Computed values

RPA@r2SCAN predicts that Ti2PdB2 [Cmmm] has an enthalpy of formation of -0.8 eV/atom. Stillinger-Weber (force field) gives rhombohedral ordered ZnS0.75Te0.25 [R3m, no. 160] (-4.5% uniaxial strain along [0001]) a volume per atom of 22 Å³/atom. r2SCAN+D3(BJ) gives SnSi5C6 [P3m1] (remark: without LO-TO splitting) a highest phonon wavenumber at q = 0 (without LO–TO splitting) of 955 cm-1. DFT (PBEsol) gives tetragonal TiTaMoRu [P4mm, no. 99] an elastic constant C13 of 145.2 GPa, an elastic constant C33 of 403.2 GPa, an elastic constant C44 of 73.95 GPa, a free-carrier plasma energy averaged over all directions of 5.783 eV, a Drude plasma frequency for light polarized in the basal plane of 6.035 eV and an intraband plasma frequency ωp (E ∥ c) of 5.243 eV. r2SCAN meta-GGA gives orthorhombic ScY2N3 [Immm, no. 71] a mass per unit volume of 5.377 g/cm³, a mean nearest-neighbour (NN) spacing of 2.350 Å, a lattice constant a of 3.370 Å, a unit cell dimension b of 4.792 Å, a cell parameter along the c axis of 10.13 Å and a ⟨d⟩ from the Y site to its 6 NNs of 2.410 Å. PET-MAD-S 1.6 (machine-learned potential) gives In5As3Sb2 [Imm2] a volume per atom of 31 Å³/atom. SevenNet-0 (machine-learned potential) predicts that orthorhombic Ca7LaZn2 [Amm2, no. 38] has a volume per atom of 35 Å³/atom. r2SCAN meta-GGA predicts that tetragonal Zn2Cu [P4/nmm, no. 129] (-3.6% biaxial strain in the (001) plane) (remark: without LO-TO splitting) has a highest phonon wavenumber at q = 0 (without LO–TO splitting) of 226 cm-1.